DFT results

Within DFT (PBE), NbSiC₂ in P3m1, no. 156 (P3m1 order with 12% unlike pairs) is found to have a density of states within about 0.4 eV of the Fermi level of 0.253 states/eV per atom and an energy relative to the P63mc order of -147.2 meV/atom.
Within optB88-vdW, ScGaGeSiO7 in P1 (-3% biaxial strain in the (001) plane) is found to have a hole mass (harmonic mean over directions) of 1.534 m_e.